Simulation summary

Crystal; Symmetry; Functional; Formation energy [eV per atom]
C32H28Ag2F2N2O4; P-1; r2SCAN+rVV10; -0.17
Ba2Pt4CuGe3; P-4m2, no. 115; r2SCAN; -0.72